| compound | symmetry | system | functional | result |
|---|---|---|---|---|
| Ge7Si5 | Cm, no. 8 | - | PBEsol | lattice constant a 13.08 Å; lattice constant b 3.950 Å; lattice constant c 11.14 Å |
| GaS | - | sheet | PBEsol | lattice constant a 3.567 Å; lattice constant b 6.176 Å; mean distance to the nearest neighbour 2.329 Å; height between the outermost atoms 4.612 Å; mean distance from Ga to its 4 nearest neighbours 2.356 Å |
| MgGeN2 | R3m, no. 160 | C replacing N (next to 3 Ge and 1 Mg), substituted fraction x = 1/14 | PBEsol | lattice constant a 3.193 Å; lattice constant c 16.34 Å; mean distance from the doped site to its 4 nearest neighbours 2.015 Å; change in volume per atom 0.460 % |
| Cd4TeS3 | P-43m, no. 215 | P replacing S, substituted fraction x = 1/12 | r2SCAN | lattice constant a 6.049 Å; mean distance from the doped site to its 4 nearest neighbours 2.517 Å; change in volume per atom -0.098 % |
| Ge5Si | Cm, no. 8 | (11-20) biaxial strain ε = +1.5% (a {110} plane of the underlying cubic structure) | PBE | lattice constant a 7.104 Å; lattice constant b 4.017 Å; lattice constant c 10.03 Å |
| Cu2MnGaTe4 | I-4, no. 82 | - | PBEsol | lattice constant a 5.940 Å; lattice constant c 11.98 Å |
| GeSi2 | P3m1, no. 156 | - | LDA | lattice constant a 3.855 Å; lattice constant c 19.11 Å |
| CoPtNi | P4/nmm | - | PBEsol | lattice constant a 2.629 Å; lattice constant c 10.49 Å; density 14.31 g/cm³; mean distance to the nearest neighbour 2.491 Å; shortest distance between two atoms 2.421 Å |
| TaNbS2Se2 | Cm | - | PBE+D3(BJ) | lattice constant a 12.31 Å; lattice constant b 3.363 Å; lattice constant c 5.851 Å; density 6.896 g/cm³; mean distance to the nearest neighbour 2.497 Å; β of the conventional cell 99.56 ° |
| ZrTaTe4 | P-3m1, no. 164 | Cr replacing Ta, substituted fraction x = 1/4 | rev-vdW-DF2 | lattice constant a 3.812 Å; lattice constant c 13.36 Å; mean distance from the doped site to its 6 nearest neighbours 2.750 Å; change in volume per atom -0.013 % |
| SnSi2O6 | C2/c, no. 15 | - | PBE | lattice constant a 9.847 Å; lattice constant b 9.028 Å; lattice constant c 5.415 Å; density 3.965 g/cm³; mean distance to the nearest neighbour 1.675 Å; β of the conventional cell 109.5 ° |
| PtCu | - | thin (11-20)-oriented layer, ~10 Å slab cut parallel to the {110} planes of the cubic parent structure | PBE | lattice constant a 4.603 Å; lattice constant b 4.737 Å; mean distance to the nearest neighbour 2.616 Å; height between the outermost atoms 8.023 Å |